DFT results

* Si (space group Fd-3m), Ge dopant at an Si lattice site, 1/2⟨110⟩{001} Lomer edge dislocation,, Burgers vector 1/2⟨110⟩, line along ⟨110⟩, glide plane (001), core structure: 5/7 ring, one defect per 15.4 Å of line: HSE06 on r²SCAN geometries (remark: the same calculation in r2SCAN missed its lab check; the crystal between the cell's cores is strongly sheared) binding energy to the dislocation (positive if they attract, charge 0) 0.21 eV